First-principles data

Q: What does r2SCAN+rVV10 give for the reaction NH3(g) + CH3* → NH2* + CH4(g) (exchange with a surface group; the molecule's H atom bonds to the surface group's C atom, and the rest of the molecule stays on the surface) at a surface Ga atom on (10-10)-oriented GaN with an otherwise clean surface and +1.5% in-plane biaxial strain (co-adsorbed H on an adjacent N, slab supercell with 1.35 nm² surface area per side)?
A: The q_B(reacting Ga, TS) is 1.66 e, the q_B(reacting C, TS) is -0.45 e, the q_B(reacting N, TS) is -1.26 e and the q_B(reacting H, TS) is 0.34 e.